First-principles data

Task: estimate the ωB97X-D3(BJ) result for gaseous MoBr4 (name: molybdenum tetrabromide).
Answer: zero-point energy 0.099 eV, lowest harmonic vibrational wavenumber 61 1/cm and highest harmonic vibrational frequency 341 1/cm

Task: estimate the HSE06 result for Pd(B) in h-BN (remark: less sure for a partly filled d or f shell; the host's gap may be too narrow).
Answer: charge-state transition level (+1/0) referenced to the VBM 1.36 eV, charge-state transition level (+1/0) under the CBM 4.15 eV, charge-state transition level (0/−1) referenced to the VBM 2.90 eV, charge-state transition level (0/−1) under the CBM 2.61 eV, charge-state transition level (−1/−2) referenced to the VBM 4.26 eV and charge-state transition level (−1/−2) under the CBM 1.26 eV

Task: estimate the r2SCAN + Landauer transport result for the Σ3 (110)/(114)[1-10] asymmetric tilt grain boundary in fluorite NiSi2 (remark: this method missed its lab check on pure metals' clean boundaries).
Answer: specific resistance 3.36 fΩ m², mean electron reflectivity seen from the (110) grain 64.4 %, mean electron reflectivity seen from the (114) grain 64.1 % and Landauer conductance per unit cross-sectional area 0.1914 ×10¹⁵ S/m²

Task: estimate the TASK result for an N DB with two Ga back bonds and one Al back bond near the Si₃N₄/Al₀.₂₅Ga₀.₇₅N interfaces on the polar faces (N-face Al₀.₂₅Ga₀.₇₅N(000-1)/Si₃N₄, interface no. 2, 1.0 Å on the Al₀.₂₅Ga₀.₇₅N side) (remark: one site in one model; a metastable level in HSE06; the defect moves or rebonds away from this site; a nearby site is lower; a lower state of another sort isn't counted; the same calculation in HSE06 failed its lab check on Si and SiC).
Answer: +1/0 trap level above the Al₀.₂₅Ga₀.₇₅N valence band edge 1.32 eV and 0/-1 trap level above the Al₀.₂₅Ga₀.₇₅N valence band edge 0.76 eV

Q: What does HSE06 give for a Si dangling bond (backed by two O and one Si) near the interface of SiO2 on Si(110) (1.4 Å into the amorphous SiO2 from interface 1) (remark: one site in one model; this method missed its lab check)?
A: The vertical trap level ET − EV(Si) for charge +1 → 0 is 1.26 eV, the E_relax after vertical transition (+1 → 0) is 0.64 eV, the vertical trap level ET − EV(Si) for charge 0 → +1 is -0.10 eV, the E_relax after vertical transition (0 → +1) is 0.71 eV and the mass-weighted atomic displacement on charge capture or emission, ΔQ (+1/0) is 3.5 amu^½ Å.

Q: What does HSE06 give for α-Nb₂C in Pnma (r2SCAN-relaxed structure, b < c < a)?
A: The ρ₀λ product along a (constant mean free path approximation) is 44.2 ×10⁻¹⁶ Ω m², the resistivity–mean free path product for transport along b, constant-λ approximation is 45.0 ×10⁻¹⁶ Ω m², the ρλ along the c axis at constant λ is 31.4 ×10⁻¹⁶ Ω m² and the ρλ (constant λ, from direction-averaged σ) is 39.1 ×10⁻¹⁶ Ω m².

Q: What does CCSD(T)//ωB97X-D3(BJ) give for the gas-phase dissociation BH(OiPr) → B(OiPr) + H (remark: not checked against measurements)?
A: The bond strength (BDE, 0 K) is 2.29 eV.

Q: What does harmonic transition-state theory on rev-vdW-DF2 give for fluorine loss from adsorbed SiHF₂ (SiHF₂* → SiHF* + F*) on the Mo/Si-terminated (110) slab of tetragonal MoSi₂ (remark: this method missed its lab check on barriers)?
A: The log10 of the rate constant of the forward reaction in s⁻¹ at 200 °C is 5.7, the log10 of the rate constant of the forward reaction in s⁻¹ at 300 °C is 7.0, the log10 of the rate constant of the forward reaction in s⁻¹ at 400 °C is 8.0 and the base-10 logarithm of the per-site reverse rate constant in s⁻¹ at 300 °C and unit coverages is 9.6.

Task: estimate the r2SCAN with semicore states result for an In atom (bonded to 6 O at 2.09 to 2.36 Å) in amorphous In-Ga-Zn oxide (In:Ga:Zn = 2:1:1) (defect-free, quenched sample 7) (remark: such values missed their lab check, which had only other elements; a learned potential made the glass).
Answer: ¹¹⁵In quadrupolar coupling constant C_Q 135 MHz

Q: What does transition-state theory on r2SCAN+rVV10 give for the reaction [C5H4N]* + Ru(EtCp)2 → EtCp* + [C5H4N]Ru(EtCp)* (Ru(EtCp)2 = bis(ethylcyclopentadienyl)ruthenium) at a full inhibitor layer of pyridine (bound by pyridine → C5H4N* + ½ H2; 4.5 per nm²), less one molecule per cell, on clean (100)-oriented TiN surface (10 Pa gas pressure, 1.78 nm² cell) (remark: not checked against measurements; a structure isn't fully relaxed; from a constrained structure, not a true saddle; its electronic state is in doubt; the final products' energy is unknown; with estimated vibrations)?
A: The common logarithm of the net per-site reaction rate in s⁻¹ at 150 °C, competition from other reactions ignored is -64.8, the common logarithm of the net per-site reaction rate in s⁻¹ at 250 °C, competition from other reactions ignored is -52.6 and the common logarithm of the net per-site reaction rate in s⁻¹ at 350 °C, competition from other reactions ignored is -44.3.

Task: estimate the one-shot HSE06 on r2SCAN+rVV10 orbitals and geometries result for a freestanding (11-20)-oriented film of wurtzite GaN (P63mc, 10 cation layers thick) (HF adsorbed on both faces, 3 per 29 Å² on each) (remark: not checked against measurements; some molecules are loosely bound and turn easily; sensitive to the arrangement of H; the k-mesh can miss a band edge).
Answer: E_vac − E_VBM at the surface with the higher E_vac 8.40 eV, ionization potential (IP) at the face with the lower vacuum level 7.14 eV, χ (face with higher E_vac) 4.85 eV, electron affinity of the surface with the lower vacuum level 3.59 eV and computed bandgap energy (counting any surface states) 3.55 eV

Q: What does r2SCAN give for an O atom (bonded to 1 Ga and 2 Zn; 2.64 Å from the defect) at interstitial H (charge +1; as a hydroxyl; nearest metals Ga at 2.4 Å, Zn at 2.6 Å, Zn at 2.7 Å, Zn at 2.8 Å and Ga at 3.2 Å) in amorphous 1:3:6 indium-gallium-zinc oxide (remark: such values missed their lab check; a learned potential made the glass)?
A: The C_Q(¹⁷O) is 4.05 MHz and the asymmetry parameter η of the electric field gradient tensor is 0.40.

Q: What does ωB97M-V/SMD//B3LYP-D4 give for the third transition state for Ge–O bond cleavage in GeCl₂(OH)-OGeH₃ (GeO₂ cluster model) by HCl in water (3 further explicit waters, etchant at 1 mol/L, its parts already together, associative path; at this point: Ge-O breaks)?
A: The Wiberg bond index of the Ge–O bond to the leaving group is 0.14, the intrinsic atomic orbital partial charge on the central germanium atom is 1.25 e and the IAO charge on the leaving O is -0.81 e.

Task: estimate the HSE06 + transition-state theory with r2SCAN prefactors result for hydrogen interstitial (H_i) in amorphous InGaZnO₄ (S8 (168-atom structural model)) (remark: a learned potential made the glass; the activation energy is too high, to judge by measurements; corrected for the glass's own relaxation).
Answer: activation energy Ea for diffusion of the defect with charge +1 between 100 and 400 °C 1.28 eV and lg(D0 / cm² s⁻¹), charge state +1, Arrhenius fit over 100–400 °C -2.0

Q: What does scalar-relativistic ωB97M-V give for a two-atom system of uncharged Ca and Cs in free space (lowest electronic state found, relative to the separated-atom limit) (remark: not checked against measurements)?
A: The interatomic potential at 2 Å is 8.593 eV, the interatomic potential at 2.2 Å is 5.057 eV, the interatomic potential at 2.4 Å is 3.164 eV, the interatomic potential at 2.6 Å is 2.128 eV, the interatomic potential at 2.8 Å is 1.516 eV and the interatomic potential at 3 Å is 1.120 eV.

Task: estimate the RPBE ΔSCF on r2SCAN+rVV10 geometries result for a Ni atom (in C3NiO3; bonded to 3 C, and to 2 Ni and Al of the surface) of reacted Ni(CO)4 (split into C3NiO3 (on Al and Ni) and CO (on Ni)) on NiAl(110) (clean surface) (θ = 1.08 nm⁻²) (remark: its lab check passed, but had no case like this; other products may be lower; less sure for a transition metal in a compound).
Answer: Ni 2p3/2 core-level binding energy relative to EF (calibrated against one experimental peak) 853.76 eV and Ni 2p3/2 relative binding energy (substrate line set to zero) 0.89 eV